First-principles data

PW91 gives Mg2Cd2S2TeSe [Pm] (remark: doubtful: it includes the strain energy of another functional's geometry) a mixing energy relative to Cd$_4$S$_2$TeSe and Mg$_4$S$_2$TeSe in the Pm structure of 5.004 meV atom⁻¹.